Calculated properties

crystal & space group & case & theory & remark & formation enthalpy [eV per atom] \\
\hline
CsAgCl2 & P4/nmm & - & WC & doubtful: it includes the strain energy of another functional's geometry & -1.2 \\
Cd2ZnWO6 & P21/c & - & PBEsol & - & -1.6 \\
La$_3$Rh$_2$CuIn$_3$ & P$\bar{6}$2m & - & vdW-DF2 & doubtful: it includes the strain energy of another functional's geometry & -0.6 \\
CaSn$_2$Br$_6$ & C2/m & nanosheet, 1L nanosheet & rVV10 & - & -1.4 \\
K$_5$Rb$_3$Th$_2$Se$_8$ & P1 & - & HSE06 & - & -1.5 \\
Zr$_5$Sc$_3$Fe$_2$Co$_6$ & C2 & - & PBEsol & doubtful: it relaxed to a cell whose proportions differ from the given one's by over 8% & -0.3 \\
NbPtSi & Pnma & - & PBEsol & - & -0.9 \\
Hf$_4$AuGeN$_2$ & P$\bar{6}$m2 & - & LDA & doubtful: it includes the strain energy of another functional's geometry & -1.5 \\
SrNiPb$_3$ & I4mm & - & PET-OMat-S (machine-learned potential) & - & -0.2 \\
Na$_3$Ca$_3$Sb$_2$Bi & P$\bar{6}$2m & - & HSE06 & - & -0.8 \\
CuSiAsS & R3m & - & r2SCAN+SOC & doubtful: it includes the strain energy of another functional's geometry & -0.4 \\
Zr$_3$V$_3$C & Fd$\bar{3}$m & - & LDA & doubtful: it includes the strain energy of another functional's geometry & -0.2 \\
Sn$_5$S$_8$Se$_2$ & C2/m & nanosheet, 1L nanosheet & r2SCAN+D3(BJ) & - & -0.5 \\
Ba$_4$CuAgAu$_2$O$_8$ & I4/mmm & - & LDA & doubtful: it includes the strain energy of another functional's geometry & -1.8 \\
potassium hexafluoroplatinate(V) (KPtF$_6$) & R$\bar{3}$ & - & LDA & doubtful: it includes the strain energy of another functional's geometry & -2.0 \\
Ga$_6$AlN$_7$ & R3m & - & LDA & doubtful: it includes the strain energy of another functional's geometry & -1.1 \\
HfTaSe$_2$Te$_2$ & Cm & - & PET-OMat-S (machine-learned potential) & doubtful: it includes the strain energy of another functional's geometry & -0.8 \\
Ba$_5$Se$_3$STe & Cm & - & PET-OMAD-S (machine-learned potential) & - & -2.0 \\
K$_2$AuI$_3$Br$_2$ & P$\bar{1}$ & - & r²SCAN & - & -1.1 \\
LaInO & P4/nmm & - & HSE06 & doubtful: it includes the strain energy of another functional's geometry & -2.2 \\
MgPt$_4$Pd$_4$ & I4/mmm & - & LDA & doubtful: it includes the strain energy of another functional's geometry & -0.2 \\
Na$_3$MoO$_3$F$_3$ & R3 & - & RPA@r2SCAN & doubtful: it includes the strain energy of another functional's geometry & -2.6 \\
AgSeSTaO$_7$ & Ama2 & - & rev-vdW-DF2 & - & -1.6 \\
YFeB & P4/nmm & - & r²SCAN & doubtful: it includes the strain energy of another functional's geometry & -0.3 \\
LaAg2Al2 & P4/nmm & - & GAM & doubtful: it includes the strain energy of another functional's geometry & 0.1 \\
SrCaHgAs$_2$ & Cmc2$_1$ & - & MACE-MPA-0 (machine-learned potential) & - & -0.9 \\
ScPd$_2$Zn$_3$ & P6/mmm & - & r²SCAN & - & -0.6 \\
TiTaNbRh & P4mm & - & r²SCAN & - & -0.4 \\
Nb$_4$Pd$_3$Pt$_9$ & Cm & - & optB88-vdW & doubtful: it includes the strain energy of another functional's geometry & -0.6 \\
Co2PdAl3 & P4/mmm & - & HSE06 & doubtful: it includes the strain energy of another functional's geometry & -0.6 \\
Au$_3$Al$_2$ & R$\bar{3}$m & - & OFR2 & doubtful: it includes the strain energy of another functional's geometry & -0.3 \\
HfZn$_3$Al$_3$ & R$\bar{3}$m & - & PBEsol & - & -0.1 \\